Simulation summary

Crystal	Space group	Case	Functional	Remark	Result	experimental value
sillimanite (Al2SiO5)	-	+2% axial strain along [001] at fixed cross-section	PBEsol	-	electron effective mass m* 0.41 m₀	-
Pb2CGe	R3m, No. 160	-	PBE	without LO-TO splitting	highest optical phonon frequency at Γ 422 cm-1	-
Cd3S2Se	P3m1	at 3 GPa	PBEsol	-	atomic volume 24.8 Å³/atom	-
ordered GeS0.5Se0.25Te0.25	Pm, No. 6	-	GW (G₀W₀@PBE)	-	computed band-gap energy 0.91 eV	-
Al2CoRu	I4/mmm, No. 139	-	PBEsol	-	unit-cell parameter a 4.103 angstrom; c 11.68 angstrom; D_calc 7.228 g/cm^3; mean nearest-neighbor separation 2.513 angstrom; shortest bond length from Co to its first coordination sphere 2.515 angstrom; longest Co–X distance (X = first-shell neighbor) 2.521 angstrom	-
ZrSe2	P-3m1	-	PBE+D3(BJ)	-	atomic volume 24.3 Å³/atom	-
AlCu	Pm-3m	-	PBE+D3	doubtful: it includes the strain energy of another functional's geometry	ΔE (vs. P-1 phase) 62.90 meV atom⁻¹	-
GaPt7	Fm-3m	-	GFN1-xTB (tight binding)	-	atomic volume 16.5 Å³/atom	-
wurtzite AlP	-	-	PBE	-	atomic volume 20.9 Å³/atom	-
ordered Hf0.5Zr0.5Se1.5Te0.5	P3m1, No. 156	-1.5% (0001) biaxial strain	r2SCAN+D3(BJ)	-	unit-cell parameter a 3.756 angstrom; c 12.77 angstrom; D_calc 6.750 g/cm^3; mean nearest-neighbor separation 2.699 angstrom; shortest bond length from Se to its first coordination sphere 2.638 angstrom; longest Se–X distance (X = first-shell neighbor) 2.686 angstrom	-
A15 Mo3Si	Pm-3n	-	r2SCAN	-	vL (polycrystal) 7.092 km/s; transverse acoustic velocity vT in polycrystalline form 3.957 km/s; ΘD (elastic) 537.0 K	Debye temperature = 450 K
GaAuSc2Ge2	Pmm2, No. 25	-	rSCAN	-	computed band-gap energy 0.00 eV	-
α-AlLiO2	-	+1% (0001) biaxial strain	WC	-	strain energy per atom 2.402 meV atom⁻¹; average in-plane stress (tensile positive) 4.563 GPa	-
sulvanite-type Cu3TaSe4	P-43m	-1.5% uniaxial strain along [111]	RPBE+U	-	strain energy per atom 0.697 meV atom⁻¹; uniaxial stress (tension positive) -0.536 GPa	-
Sc4InN5	R-3m	-	BLYP	-	formation energy per atom -1.68 eV per atom	-
NiSi	Cmmm	-	PBEsol	-	density of states within about 0.4 eV of the Fermi energy 0.339 states/eV per atom	-
ordered GeS0.5Se1.5	C2, No. 5	+2.4% (001) biaxial strain	r2SCAN	-	atomic volume 27.8 Å³/atom	-
NiFe3B4	Imm2, No. 44	-	PBEsol	-	longest Ni–X distance (X = first-shell neighbor) 2.151 angstrom	-
ZnSiO3	Imm2	+2.4% uniaxial strain along [100]	PBE	-	hole conductivity effective mass (directional harmonic mean) 0.978 m₀	-
TiCaK2O4	Pmm2, No. 25	-	PBEsol	-	D_calc 3.446 g/cm^3; mean nearest-neighbor separation 2.176 angstrom; unit-cell parameter a 3.118 angstrom; lattice parameter b 4.477 angstrom; c 7.945 angstrom; average distance from the Ca site to its 6 nearest neighbors 2.315 angstrom	-
HfTiCSi	R3m, No. 160	-	SevenNet-l3i5 (machine-learned potential)	-	shear modulus (VRH average) 74.16 GPa; Hill Young's modulus EH 194.1 GPa; elastic tensor component C11 267.6 GPa; elastic tensor component C12 106.9 GPa; elastic tensor component C13 126.1 GPa; elastic tensor component C33 267.6 GPa	-
TiVCSn	P3m1	-	PBEsol	doubtful: it includes the strain energy of another functional's geometry	formation energy per atom 0.13 eV per atom	-
ordered W0.5Mo0.5Te2	-	two-dimensional crystal	PBE	-	electron affinity (EA) 3.72 eV	-
AlLaO3	P3m1, No. 156	-	HSE03	-	computed smallest valence-to-conduction band gap at the same k-point 3.910 eV	AlLaO3 (perovskite, R-3c): band gap = 5.6 eV